## La₂Ir₄ZnSi₃ (P-4m2, no. 115)
r²SCAN results
wavelength of the reflectance dip: 440 nm
reflectivity at the bottom of the spectral dip: 44 %

## La₃Mg₃Ni₂ (C2/m, no. 12)
r²SCAN results
modulus of elasticity in shear: 20.7 GPa
Young's modulus E: 53.9 GPa
transverse contraction ratio: 0.30
ρ_calc: 4.99 g/cc
K: 45.3 GPa
elastic anisotropy index Aᵁ: 1.2